Calculated properties

HSE06+D3 run on ordered PtS0.75Se1.25 (space group Pm) finished: average interlayer spacing = 5.226 angstrom
PET-OMat-S (machine-learned potential) run on ordered MgPbS1.75Se0.25 (space group C2/m), neutral sulfur-site vacancy (site 4 of 4), 32 atoms per supercell, pure elements as reference finished: ΔEf = 2.4 eV
TM run on Y2PtSi, (001) slab, about 7 Å thick, orientation given in the ordered crystal's axes, with lutetium in place of the outermost yttrium finished: computed E_gap = 0.0 eV
DFT-PBEsol run on Zr3ZnN (space group Cmcm), neutral zirconium-site vacancy (14-fold site), 30-site supercell finished: DOS within ~0.4 eV of EF = 0.705 states/eV per atom
DFT-PBEsol run on Rb2As3 (space group Fmmm), neutral arsenic-site vacancy (site 2 of 2), 30-site supercell finished: computed largest energy gap near the Fermi level = 0.344 eV, computed energy gap between occupied and unoccupied states = 0.000 eV
r2SCAN+SOC run on Hf4ZrN4 (space group I4/m) finished: DOS within ~0.4 eV of EF = 0.364 states/eV per atom
DFT-r2SCAN run on Sc6NiGa5 (space group Cmmm), (010) surface, 6.9 Å film finished: DOS within ~0.2 eV of EF = 0.769 states/eV per atom
r2SCAN+D4 run on Sr3Ag3Zn8 (space group C2/m), Al substituting for Zn (5-fold site), 1 in 16 finished: DOS within ~0.4 eV of EF = 0.428 states/eV per atom
PET-OMat-S (machine-learned potential) run on Cs2Au2SnS4 (space group Fddd), neutral gold-site vacancy, 36 atoms per supercell, pure elements as reference finished: ΔEf = 1.0 eV
DFT-PBEsol run on ordered BaAgAs0.5Sb0.5 (space group P-6m2), (11-20) facet, 7.0 Å thick film finished: work function Φ = 3.7 eV
DFT-HSE06 run on Ta2NbMoB4 (space group Amm2), neutral B vacancy (site 2 of 3), 24-atom cell, from the pure elements (remark: doubtful: it includes the strain energy of another functional's geometry) finished: ΔEf = 2.0 eV
DFT-r2SCAN run on Cs4TlBi3 (space group Pmm2), neutral thallium-on-bismuth antisite defect (site 2 of 3), 32 atoms per supercell, pure elements as reference finished: ΔEf = 1.3 eV
DFT-PBEsol run on Mg10LaPd2 (space group P-1), neutral magnesium-site vacancy (8-fold site), 26-site supercell (remark: doubtful: it relaxed to a cell whose proportions differ from the given one's by over 8%) finished: DOS within ~0.4 eV of EF = 0.507 states/eV per atom
BEEF-vdW run on Mg2La3Au3Sn (space group Amm2), (010) surface, 19.6 Å film (remark: doubtful: it includes the strain energy of another functional's geometry) finished: surface energy γ = 1.1 J/m²
DFT (LDA) run on zincblende zinc telluride, (1 1 0) facet, 4.3 Å thick film finished: surface energy γ = 0.4 J/m²; vs experimental value: surface energy = 0.56 J/m² ((110) face, fracture energy, fracture experiments)
r2SCAN+SOC run on L12 Pt3Al, tin atom occupying an aluminum lattice site, 1/8 substitution finished: DOS within ~0.4 eV of EF = 0.538 states/eV per atom
PET-OMat-S (machine-learned potential) run on ordered Al0.25In0.75P0.25As0.25Sb0.5 (space group Amm2) finished: arithmetic mean of the Voigt and Reuss shear moduli = 24.18 GPa, VRH Young's modulus = 61.90 GPa, maximum zone-centre vibrational frequency of the computational cell = 313.2 1/cm, energy relative to the composition-weighted average of Al4PAsSb2 and In4PAsSb2 in their Amm2 forms = 18.97 meV/atom, νH = 0.280, empirically estimated Vickers hardness = 3.652 GPa
AM05 run on YBiO3 (space group R3c), bromine atom occupying an oxygen lattice site, Br doping level: 8.33% finished: net spin magnetic moment per cell = 0.998 μ_B, max. atomic spin moment ms = 0.475 μ_B
r2SCAN+D3(BJ) run on ordered PdTeSe0.5S0.5 (space group P3m1), freestanding sheet, 1 ML finished: energy of cleavage = 0.9 J/m²
DFT-HSE06 run on ZrRhGa (space group P-62m), scandium atom occupying a zirconium lattice site, Sc doping level: 5.56% (remark: doubtful: the cells may differ in a second way, such as a distortion that only some of them made, so their differences needn't come from the stated change) finished: DOS within ~0.4 eV of EF = 0.421 states/eV per atom
DFT-PBEsol run on HfZr2Ti3N6 (space group P2/m), carbon atom occupying a nitrogen lattice site (next to 4 Ti and 2 Zr), 1/12 substitution finished: DOS within ~0.4 eV of EF = 0.389 states/eV per atom
DFT-PBEsol run on SrIn8 (space group I4/mmm) finished: DOS within ~0.2 eV of EF = 0.451 states/eV per atom, arithmetic mean of the Voigt and Reuss shear moduli = 13.13 GPa, VRH Young's modulus = 35.54 GPa, stiffness matrix element C11 = 74.97 GPa, stiffness matrix element C12 = 19.76 GPa, stiffness matrix element C13 = 30.39 GPa
DFT-r2SCAN run on LaNiGe3 (space group I4mm) finished: DOS within ~0.4 eV of EF = 0.250 states/eV per atom
SevenNet-l3i5 (machine-learned potential) run on Ti2W2CrMoCo10 (space group Imm2) finished: speed of sound (shear waves, polycrystal) = 2.158 km/s, Debye temperature derived from elastic moduli = 317.3 K